First-principles data

Calculations on Pt₂SnTiS₂Se₆ (space group #8) with rev-vdW-DF2 yield an alloy formation enthalpy from the C2/m parent compounds SnPtSSe₃ and TiPtSSe₃ of 25.77 meV per atom.